DFT results

compound & space group & case & method & result \\
\hline
rock-salt zirconium carbide & Fm$\bar{3}$m & - & LDA+U+SOC & density of states within about 0.4 eV of the Fermi level 0.157 states/eV per atom \\
Ti$_2$PdZn & F$\bar{4}$3m & scandium incorporated on the titanium sublattice (Sc$_\text{Ti}$) (next to 4 Pd and 4 Ti), 1 in 16 & r²SCAN & lattice constant a 6.280 Å; mean distance from the doped site to its 8 nearest neighbours 2.757 Å; change in volume per atom 0.844 % \\
ZrNiCuAl (11$\bar{2}$0) & P$\bar{6}$m2 & 8.3 Å film & HSE06 & theoretical band gap 0.0 eV \\
TiCoAgAl (110) & P4mm & 8.0 Å film & r²SCAN & density of states within about 0.2 eV of the Fermi level 0.595 states/eV per atom \\